amorphous InGaZnO₄, O atom (bonded to 4 In; 3.64 Å from the defect) at an O vacancy (charge +2; the missing O was bonded to 1 In, 1 Ga and 1 Zn; nearest metals In at 2.1 Å, Ga at 2.3 Å, Zn at 2.4 Å, In at 3.0 Å and In at 3.4 Å) by LAK on r2SCAN geometries (remark: such values missed their lab check; a learned potential made the glass) -> quadrupole coupling C_Q of ¹⁷O -2.90 MHz